| compound | case | theory | remark | q for all E_F within the Si band gap [e] |
|---|---|---|---|---|
| N dangling bond (backed by two Si) with Se in place of the N near the interface of nitrided SiO2 on Si(001) | 2.0 angstroms inside the SiO2 (amorphous) from interface 2 | HSE06 | one site in one model; shallow levels aren't counted | 0.00 |